First-principles data

crystal, space group, theory, result
tetragonal Y₂ScMg, "P4mm, #99", PET-OMat-S (machine-learned potential), shear modulus (Hill average) 19.35 GPa; Young's modulus (Hill average) 49.86 GPa; elastic constant C11 60.23 GPa; elastic constant C12 24.38 GPa; elastic constant C13 34.98 GPa; elastic constant C33 44.34 GPa
ScIn4N5, I-4m2, MACE-MPA-0 (machine-learned potential), shear modulus (Hill average) 43.94 GPa; Young's modulus (Hill average) 116.4 GPa; elastic constant C11 190.5 GPa; elastic constant C12 53.33 GPa; elastic constant C13 91.08 GPa; elastic constant C33 141.3 GPa
tetragonal TiPtZn, "P4/nmm, #129", PET-MAD-S 1.6 (machine-learned potential), shear modulus (Hill average) 35.89 GPa; Young's modulus (Hill average) 98.34 GPa; elastic constant C11 150.8 GPa; elastic constant C12 137.9 GPa; elastic constant C13 84.48 GPa; elastic constant C33 219.1 GPa
orthorhombic strontium tin oxide, "Cmcm, #63", PBEsol, shear modulus (Hill average) 73.95 GPa; Young's modulus (Hill average) 187.8 GPa; Poisson's ratio (Hill average) 0.270; longitudinal speed of sound in a polycrystal 6.060 km/s; transverse speed of sound in a polycrystal 3.402 km/s
rhombohedral ordered In₀.₆Ga₀.₄As₀.₄P₀.₆, "R3m, #160", PET-MAD-S 1.6+D3(BJ) (machine-learned potential), shear modulus (Hill average) 33.18 GPa; Young's modulus (Hill average) 85.38 GPa; elastic constant C11 113.5 GPa; elastic constant C12 43.31 GPa; elastic constant C13 37.60 GPa; elastic constant C33 136.6 GPa
trigonal AlGa₂As₂Sb, "P3m1, #156", PET-OMat-S (machine-learned potential), shear modulus (Hill average) 32.53 GPa; Young's modulus (Hill average) 81.06 GPa; elastic constant C11 98.61 GPa; elastic constant C12 30.53 GPa; elastic constant C13 26.71 GPa; elastic constant C33 113.5 GPa
rhombohedral Ca₂PdPt₃, "R-3m, #166", PET-OMat-S (machine-learned potential), shear modulus (Hill average) 48.81 GPa; Young's modulus (Hill average) 128.6 GPa; highest zone-centre vibration of the computed cell 226.5 cm⁻¹; Poisson's ratio (Hill average) 0.317; longitudinal speed of sound in a polycrystal 4.040 km/s; transverse speed of sound in a polycrystal 2.090 km/s
cubic ScNi, "Pm-3m, #221", PET-OMAD-S (machine-learned potential), shear modulus (Hill average) 46.70 GPa; Young's modulus (Hill average) 122.8 GPa; elastic constant C11 160.4 GPa; elastic constant C12 85.93 GPa; elastic constant C44 54.32 GPa; Poisson's ratio (Hill average) 0.315
monoclinic ordered In₀.₅Ga₀.₅Sb₀.₂₅As₀.₇₅, "C2, #5", PBEsol, shear modulus (Hill average) 30.66 GPa; Young's modulus (Hill average) 78.07 GPa; highest zone-centre vibration of the computed cell 249.2 cm⁻¹; energy of mixing from InGaAs2 and InGaSb2 in the I-42d structure 13.41 meV/atom; Poisson's ratio (Hill average) 0.273; Vickers hardness (empirical estimate) 4.630 GPa
cubic HfPdCu₄, "F-43m, #216", PET-OMat-S (machine-learned potential), shear modulus (Hill average) 57.44 GPa; Young's modulus (Hill average) 153.0 GPa; elastic constant C11 228.8 GPa; elastic constant C12 112.8 GPa; elastic constant C44 57.08 GPa; Poisson's ratio (Hill average) 0.332
triclinic CsZnSbBrCl₅, "P1, #1", PBEsol, shear modulus (Hill average) 4.79 GPa; Young's modulus (Hill average) 13.00 GPa; highest zone-centre vibration of the computed cell 247.3 cm⁻¹; Poisson's ratio (Hill average) 0.357; longitudinal speed of sound in a polycrystal 2.596 km/s; transverse speed of sound in a polycrystal 1.225 km/s
tetragonal Sc₃Ru₂Al, "P4/mmm, #123", PET-OMat-S (machine-learned potential), shear modulus (Hill average) 49.58 GPa; Young's modulus (Hill average) 129.1 GPa; elastic constant C11 183.0 GPa; elastic constant C12 71.96 GPa; elastic constant C13 80.06 GPa; elastic constant C33 148.0 GPa